DFT results

[r²SCAN+rVV10//rev-vdW-DF2] BF* + H* → HF* + B* on Rh(100) (remark: the same calculation in rev-vdW-DF2 missed its lab check): activation barrier from reactants adsorbed at infinite separation = 2.15 eV
[rev-vdW-DF2] reaction Ir(EtCp)* + O* → Ir* + cyclo[C(CH2CH3)(O)CHCHCHCH]* on Ir(100) (remark: this method missed its lab check; only an estimate, as no saddle converged): activation barrier from reactants adsorbed at infinite separation = 2.73 eV
[rev-vdW-DF2] reaction Ru(dmbd)(CO)3* + O* → Ru(dmbd)(CO)2* + CO2* on Ru(10-15), dmbd: 2,3-dimethylbutadiene (remark: this method missed its lab check; the barrier may be far too high, as the path may not begin at the reactant's lowest pose; only an estimate, as no saddle converged): activation barrier from reactants adsorbed at infinite separation = 1.41 eV
[RPBE//rev-vdW-DF2] reaction Mo(acac)3* + O* → Mo(acac)2* + CH3C(O)2CHC(CH3)O* on Mo(110) precovered with 6.8 O per nm², 1.75 nm² cell, acac: acetylacetonate (remark: a lower path, on which other bonds change too, may exist): activation barrier from reactants adsorbed at infinite separation = 1.51 eV